Calculations on Hf2S [P-3m1] with r2SCAN yield a volume of 19.3 Å³/atom.